According to r2SCAN+rVV10, a neutral missing zinc atom (v_Zn) in Ca2AgZn3 (Cm) has a ΔM_tot per vacancy of 0.00 μB.
According to HSE06, alpha'-Sr2SiO4 (Pnma) has a formation energy of -3.11 eV per atom. Measurements on Sr2SiO4 (Pnma) find a formation enthalpy of -2305 kJ/mol (orthorhombic, 298 K).
According to PBEsol, Sc6O(11-20) (P-31m) has a work function Φ of 3.49 eV.
According to r2SCAN, Sr3Pd2P3 (Cmcm) has a magnetization M of 0.00 μB/atom.
According to HSE06 with spin-orbit coupling where it matters, averaged at 300 K, over all directions, Ag2SnSe2S (Cmc2_1) has an average hole effective mass (HSE06) of 1.47 m₀.
At the r2SCAN+U level, MgNiGeO4 (Pnma) (remark: the magnetic order is undecided) shows a magnetization M of 0.29 μB/atom.
At the r2SCAN level, Ti3Mn2Rh(100) (P4/mmm) shows a surface energy γ of 2.14 J m⁻².
At the r2SCAN level, the (201) surface of TaPt (P4/mmm) shows a surface energy γ of 2.70 J m⁻².
At the r2SCAN+rVV10 level, NaInSe2 (R-3m) shows a lowest E_f (antisite pair) of 1.28 eV.
According to DFT (HSE06), MnGa2S4 (I-4) (start: HSE06) has a bandgap of the HSE06 calculation used as input to G0W0 of 3.53 eV.
At the r2SCAN level, TiNb3Al2C2(10-10) (P3m1) shows a surface energy γ of 2.16 J m⁻².
According to RPBE, Pd5Sn (Cmme) (remark: on (110)) has a double-layer capacitance (RPBE) of 15.6 μF/cm² and a potential of zero charge (RPBE) of 0.05 V.
At the r2SCAN level, Zr3SiC2 (P6_3/mmc) shows a formation energy of -0.92 eV per atom.
According to r2SCAN, Nb3Be2B4(061) (Cmmm) has a surface energy γ of 2.77 J m⁻².
At the G0W0 with spin-orbit coupling level, Na2TiTeO6 (R3) shows a calculated band gap Eg of 5.23 eV.
At the HSE06 level, double perovskite NaBa2IO6 shows a calculated band gap Eg of 4.48 eV.